Computed values

LDA gives rhombohedral VS2 (space group R-3m) (+1.6% biaxial (0001) strain at constant perpendicular cell length) (remark: doubtful) an E_strain of 5.834 meV/atom and an average of the two in-plane principal stresses (tension taken as positive) of 3.334 GPa.
N12 predicts that tetragonal Na2BaSrAs2 (space group P-4m2) has a V/N of 32.3 Å³/atom.
r²SCAN gives η-AuSn4 (space group Ccce) (uniaxial strain ε = -1.5% along [100]) a lowest optical phonon frequency at Γ (imaginary shown as negative) of 34.13 1/cm.
SevenNet-l3i5 (machine-learned potential) gives InGe2SbSe5 (space group P3m1) (remark: doubtful: it includes the strain energy of another functional's geometry) a formation energy per atom of -0.29 eV atom⁻¹.